non-crystalline HfO2 with 6.7 surface OH groups per square nanometer, tris(cyclopentadienyl)lanthanum adsorbed on a full inhibitor layer of (dimethylamino)trimethylsilane (bound by SiMe3(NMe2) + H* → SiC3H9* + C2H7N; 2.5 per nm²), 1.19 nm² cell, gas at 10 Pa
functional: transition-state theory on rev-vdW-DF2//r²SCAN+rVV10
remark: not checked against measurements; one patch of a glass that a learned potential made; with estimated vibrations
log10 of the equilibrium fractional coverage by the intact molecule, ignoring reactions (250 °C): -5.5